DFT (PBE) run on LuAuGe (P63mc), (11-20) surface, 4.3 Å film finished: work function = 3.89 eV